Computed values

tetragonal ordered Ta0.625Nb0.375C [P4/mmm, No. 123], neutral Nb vacancy (site 1 of 2), 32-atom cell, chemical potentials of the pure elements
functional: PBEsol
remark: doubtful
energy of formation: 4.53 eV

orthorhombic SnAu5Y6 [Cmmm, No. 65]
functional: rev-vdW-DF2
density of states N(E) averaged over approximately EF ± 0.4 eV: 0.725 states/eV per atom

hexagonal AlLa3MgS7 [P63, No. 173], P substituting for S (site 3 of 3), 1 in every 14 substituted
functional: HSE06
remark: doubtful: it includes the strain energy of another functional's geometry
energy of substitution: 3.05 eV

orthorhombic InSrP(100) surface [Pnma, No. 62], film thickness 7.4 Å
functional: SCAN+rVV10
work function: 3.74 eV

cubic ordered SnTe0.75Se0.25 [Pm-3m, No. 221]
functional: LAK
remark: doubtful: it includes the strain energy of another functional's geometry
formation energy from the elements: -0.14 eV atom⁻¹

InAu2, (101) thin film, about 9 Å thick, with bismuth in place of the outermost indium
functional: PBEsol
density of states N(E) averaged over approximately EF ± 0.2 eV: 0.397 states/eV per atom

monoclinic Ni5LiCs4S8 [Cm, No. 8], far configuration
functional: r2SCAN
calculated largest energy gap near the Fermi level: 0.703 eV
calculated energy gap between occupied and unoccupied states: 0.000 eV

SrSiO3 [P-1]
functional: TPSS
calculated largest energy gap near the Fermi level: 4.807 eV
calculated energy gap between occupied and unoccupied states: 4.807 eV

monoclinic RbCs2I3Br6 [C2/m, No. 12]
functional: HSE06
cell volume per atom: 41.7 Å³/atom

trigonal Zn5CdS5Te [P3m1, No. 156], neutral S vacancy (site 5 of 5), 36-atom cell, chemical potentials of the pure elements
functional: WC
remark: doubtful: it includes the strain energy of another functional's geometry
energy of formation: 4.56 eV

orthorhombic Ir11PdTa4 [Ama2, No. 40], far configuration
functional: mBEEF
remark: doubtful: it includes the strain energy of another functional's geometry
pair association energy (negative favors association): 0.035 eV

tetragonal Ga2SeS4 [I4/m, No. 87]
functional: PET-MAD-S 1.6 (machine-learned potential)
bulk modulus: 27 GPa

orthorhombic Pd2Mg(010) surface [Pnma, No. 62], film thickness 8.2 Å
functional: LDA
density of states N(E) averaged over approximately EF ± 0.2 eV: 0.297 states/eV per atom

Cs4BeP2 [R-3m], (10-10) surface, 8.6 Å film
functional: PBEsol
EA: 1.21 eV

Ca3RhGa3Ge2 [P-62m], (10-10) surface, 17.8 Å film
functional: r2SCAN
surface energy per unit area: 0.97 J/m^2

monoclinic Sn5BaTe6 [C2/m, No. 12], neutral Te vacancy (site 2 of 2), 36-atom cell, chemical potentials of the pure elements
functional: PBEsol
remark: doubtful
energy of formation: 1.92 eV

FeIr2Rh, (100) film, about 8 Å thick ({110} on the underlying tetragonal axes), with Ru for the outermost Fe
functional: r2SCAN
remark: doubtful
work function: 5.21 eV

Rh8Ti, (110) thin film, thickness ≈ 11 Å, indexed as {100} in the underlying cubic cell, Pd substituted for the outermost Rh
functional: BLYP
work function: 4.50 eV

Pb7S5SeTe [Imm2], neutral Se interstitial, 28-atom cell
functional: HSE06
remark: doubtful: the cell may not be fully relaxed
calculated energy gap between occupied and unoccupied states: 0.000 eV

orthorhombic IrAsTe [Pmn21, No. 31], neutral Ir-on-Te antisite, supercell size: 24 atoms
functional: r2SCAN
mean radial displacement of the defect's first coordination shell (positive outward): -0.103 angstrom
largest displacement magnitude among host-lattice atoms: 0.202 angstrom

rhombohedral PbFeO3 [R-3, No. 148]
functional: r2SCAN+rVV10
net magnetization: 0.80 μB/atom

orthorhombic SnGa2Y5 [Fmmm, No. 69], neutral Y vacancy (14-fold site), 32-atom cell, chemical potentials of the pure elements
functional: HSE06
remark: doubtful: it includes the strain energy of another functional's geometry
energy of formation: 1.49 eV

tetragonal ordered ZnS0.2Se0.4Te0.4 [I-4m2, No. 119]
functional: r2SCAN
conduction-band effective mass: 0.13 m_e

NbRhSb [F-43m]
functional: PBEsol+DMFT
highest long-lived on-site d-electron moment in the paramagnetic (PM) phase: 0.381 μ_B
max. instantaneous d moment: 1.791 μ_B
mass enhancement m*/m: 1.198